Calculated properties

beta-Si3N4, Va_N-C_N complex, charge +1, spin 1/2, on the N site with 3 Si at a mean 1.74 Å and the N site with 3 Si at a mean 1.74 Å, about C1 symmetry, nucleus: N with 3 Si at 1.73 to 1.75 Å, 3.09 Å from the atom with the most spin; r²SCAN on HSE06 geometries (remark: this charge is never the stable one); quadrupole coupling eQVzz/h of ¹⁴N -2.06 MHz; net spin on the atom (in its Voronoi cell) 0.028 electrons
clean (0001) facet of Ru, reaction Ru(chd)(CO)3 → C9H7O3Ru* + H* (by C-H scission; Ru(chd)(CO)3 = tricarbonyl(1,3-cyclohexadiene)ruthenium) at a full inhibitor layer of ethanol (bound by EtOH → C2H5O* + ½ H2; 5.7 per nm²), A = 1.57 nm² per cell; r²SCAN+rVV10 (remark: not checked against measurements; no path to this product was searched; the inhibitors move aside, over an unknown barrier); reaction energy (from the separated reactants to the adsorbed products) -1.92 eV